Mn3PN4 (space group I-42m) by r²SCAN (remark: the magnetic order is undecided) → total magnetic moment per atom 0.00 μ_B/atom